MACE-MPA-0 (machine-learned potential) gives AgAu₃Sn in Cm a Voigt–Reuss–Hill shear modulus of 11.05 GPa, a Hill-averaged Young's modulus of 31.89 GPa, a largest normal-mode wavenumber at the simulation cell's Brillouin-zone center of 113.0 1/cm, an alloy formation enthalpy from the I4/m parent compounds Ag₄Sn and Au₄Sn of -27.68 meV/atom, a Poisson's ratio ν_H in the Hill approximation of 0.443 and a polycrystalline longitudinal sound velocity of 2.763 km/s.
SevenNet-0 (machine-learned potential) predicts that Pd₂PtCu in P4/mmm has a Voigt–Reuss–Hill shear modulus of 51.18 GPa, a Hill-averaged Young's modulus of 141.5 GPa, a C11 of 289.2 GPa, a C12 of 131.6 GPa, a C13 of 185.9 GPa and a C33 of 219.4 GPa.
PET-MAD-S 1.6 (machine-learned potential) gives In₂Ga₃Al₂P₇ in R3m a Voigt–Reuss–Hill shear modulus of 41.68 GPa, a Hill-averaged Young's modulus of 105.3 GPa, a C11 of 136.9 GPa, a C12 of 46.42 GPa, a C13 of 36.93 GPa and a C33 of 154.6 GPa.
PET-OMat-S (machine-learned potential) gives Hf₂ZrGa₃ in Cmmm a Voigt–Reuss–Hill shear modulus of 51.43 GPa, a Hill-averaged Young's modulus of 133.2 GPa, a Poisson's ratio ν_H in the Hill approximation of 0.295, a polycrystalline longitudinal sound velocity of 4.250 km/s, a transverse elastic wave velocity in the polycrystal of 2.290 km/s and a Debye temperature Θ_D from the average sound velocity of 287.5 K.
PET-OMAD-S (machine-learned potential) gives Pd2Cu2InSn in I4mm a Voigt–Reuss–Hill shear modulus of 31.47 GPa, a Hill-averaged Young's modulus of 86.89 GPa, a C11 of 148.7 GPa, a C12 of 114.2 GPa, a C13 of 108.2 GPa and a C33 of 137.4 GPa.
PET-MAD-S 1.6 (machine-learned potential) predicts that Zr₃Pt₂ in P3̄m1 (remark: doubtful: it relaxed to a cell whose proportions differ from the given one's by over 8%) has a Voigt–Reuss–Hill shear modulus of 13.61 GPa, a Hill-averaged Young's modulus of 39.55 GPa, a C11 of 171.2 GPa, a C12 of 137.7 GPa, a C13 of 116.5 GPa and a C33 of 188.7 GPa.
PET-OMat-S+D3(BJ) (machine-learned potential) gives Mg₂SCl₂ in R3̄m a Voigt–Reuss–Hill shear modulus of 21.75 GPa, a Hill-averaged Young's modulus of 54.00 GPa, a C11 of 97.18 GPa, a C12 of 23.48 GPa, a C13 of 13.23 GPa and a C33 of 44.48 GPa.
PET-OMat-S (machine-learned potential) gives HfNi₆Sb in P4/mmm a Voigt–Reuss–Hill shear modulus of 78.03 GPa, a Hill-averaged Young's modulus of 203.4 GPa, a C11 of 258.6 GPa, a C12 of 134.6 GPa, a C13 of 130.6 GPa and a C33 of 244.2 GPa.
MACE-MPA-0 (machine-learned potential) predicts that Sr₂Cu in Fm3̄m has a Voigt–Reuss–Hill shear modulus of 8.04 GPa, a Hill-averaged Young's modulus of 21.28 GPa, a C11 of 51.81 GPa, a C12 of 4.34 GPa, a C44 of 3.08 GPa and a Poisson's ratio ν_H in the Hill approximation of 0.324.
PET-OMat-S+D3(BJ) (machine-learned potential) gives Hg₃Al₃S₃IBr₂ in P31m a Voigt–Reuss–Hill shear modulus of 11.09 GPa, a Hill-averaged Young's modulus of 28.02 GPa, a largest normal-mode wavenumber at the simulation cell's Brillouin-zone center of 498.4 1/cm and a Poisson's ratio ν_H in the Hill approximation of 0.264.
EAM (force field) gives PtAg5 in Cmmm a Voigt–Reuss–Hill shear modulus of 38.28 GPa, a Hill-averaged Young's modulus of 103.7 GPa, a Poisson's ratio ν_H in the Hill approximation of 0.355, a polycrystalline longitudinal sound velocity of 3.693 km/s, a transverse elastic wave velocity in the polycrystal of 1.751 km/s and a Debye temperature Θ_D from the average sound velocity of 231.4 K.
PET-OMAD-S (machine-learned potential) predicts that Mo₃TiV₂C₆ in P3m1 has a Voigt–Reuss–Hill shear modulus of 144.9 GPa, a Hill-averaged Young's modulus of 374.6 GPa, a C11 of 489.7 GPa, a C12 of 183.2 GPa, a C13 of 224.5 GPa and a C33 of 461.4 GPa.